Computed values

compound & space group & system & functional & result \\
\hline
monoclinic CuGa₃O₆ & P2₁/c & - & r²SCAN & formation enthalpy -1.68 eV atom⁻¹ \\
HfWRu & I4mm & - & r²SCAN & maximum magnetic moment on an individual atom 0.21 Bohr magnetons; magnetization 0.04 T; magnitude of the spin polarisation P at the Fermi energy 42 %; min(E_non-FM) − EFM 4.3 meV per magnetic atom \\
MnScN2 & P4/mmm & - & r²SCAN & average volume per atom 10.4 Å³ per atom \\
MnIrAl2 & P4/mmm & (103) surface & r²SCAN & E_surf 1.78 J/m² \\
Ti5NiSn2 & I4/mcm & - & GGA-PBEsol & net spin moment 0.00 μB/atom \\
Ag2ZrGa & Cmcm & - & r²SCAN & net spin moment 0.00 μB/atom \\
La2Ni2Se5 & Pbam & - & r2SCAN+rVV10 & formation enthalpy -1.27 eV atom⁻¹ \\
Al5O3F9 & R-3c & - & r²SCAN & density ρ 3.53 g/cm³; cohesive energy 5.61 eV atom⁻¹ \\
CdFeInO4 & Imma & - & r2SCAN+U & net spin moment 0.00 μB/atom \\
AlGe5 & Pmma & no spin & r²SCAN & average volume per atom 21.9 Å³ per atom \\
monoclinic Bi₂CrSbS₆ & P2₁/m & - & r2SCAN+rVV10 & calculated band-gap energy 1.13 eV \\
VSn2 & Fddd & - & GGA-PBEsol & density ρ 8.13 g/cm³; signed distance to the hull of all other phases (positive above) -57 meV/atom; DOS(EF) 0.71 per eV per atom \\
BaCr2Te4 & Pnma & - & r²SCAN & density ρ 6.16 g/cm³; signed distance to the hull of all other phases (positive above) 31 meV/atom; cohesive energy 3.49 eV atom⁻¹ \\
BiPdIr2O6 & Cmmm & - & r²SCAN & net spin moment 0.00 μB/atom \\
Li3Co4Ni3Ga8 & Cmmm & - & GGA-PBEsol & average volume per atom 11.9 Å³ per atom \\
tetragonal FeIn₂Se₄ & I4̄2m & - & r2SCAN+rVV10 & average volume per atom 27.2 Å³ per atom \\